Calculations on CuHf4S8 (Pmma) with HSE06 yield a computed band gap of 0.00 eV. Calculations on Ni6Sc2O9 (P-31m) with r2SCAN+U yield a computed band gap of 3.85 eV. With HSE06, we obtain for KLiO (No. 129) a computed band gap of 4.80 eV. With HSE06, we obtain for BaLaAlTiO6 (F-43m) a computed band gap of 4.52 eV. Calculations on NaAgNi<sub>2</sub>V<sub>2</sub>O<sub>8</sub> (No. 2) with r2SCAN+rVV10 yield a computed band gap of 2.09 eV. With HSE06, we obtain for Gd<sub>8</sub>Si<sub>4</sub>O<sub>19</sub> (No. 4) a computed band gap of 3.61 eV. Calculations on KRhGeSeS<sub>3</sub> (No. 148) with r2SCAN yield a computed band gap of 1.48 eV. With HSE06, we obtain for CaAlCrO<sub>4</sub> (No. 11) a computed band gap of 4.45 eV. Calculations on PdCu<sub>3</sub>As (No. 129) with r2SCAN yield a computed band gap of 0.00 eV. Calculations on hafnium titanate (No. 13) with HSE06 yield a computed band gap of 4.83 eV. Experiment gives HfTiO4 (orthorhombic, Pbcn) an optical gap of 3.42 eV (nanostructure, nanocrystalline sputtered film, allowed indirect transition, optical transmission). With HSE06, we obtain for PbCdTeO<sub>6</sub> (No. 163) a computed band gap of 2.19 eV. Calculations on Rb3LiHf11Te24 (P-1) with HSE06 yield a computed band gap of 0.54 eV. With HSE06, we obtain for Ga3Al5O12 (Imma) a computed band gap of 5.11 eV. With HSE06, we obtain for Tl<sub>2</sub>BaCa<sub>6</sub>Sn<sub>2</sub>As<sub>2</sub>Se<sub>7</sub> (No. 164) a computed band gap of 0.56 eV. Calculations on MgRe<sub>2</sub>N<sub>4</sub> (No. 3) with r2SCAN yield a computed band gap of 0.56 eV. With HSE06, we obtain for KNbO3 (P4mm) a computed band gap of 2.91 eV.